Calculated properties

compound & case & theory & remark & Cl 2p3/2 core-level shift (CLS) from the line of Cl bound to W in gas-phase WCl6 [eV] & final-state contribution to the Cl 2p3/2 core-level shift relative to Cl bonded to W in gas-phase WCl6 [eV] \\
\hline
hydroxylated (-111) surface of monoclinic HfO2 with 2.3 terminal and 2.3 bridging OH groups per nm² & Cl atom (in Cl5W; bonded to W; Cl-W 2.28 Å; one of 2 alike) of reacted WCl6 (split into Cl5W (on Hf and O) and Cl (on Hf)), coverage 0.76 per nm² & r²SCAN ΔSCF on r²SCAN+rVV10 geometries & not checked against measurements; other products may be lower; less sure, as electrons probably drifted into a level that the hole pulls down & -1.31 & -0.95 \\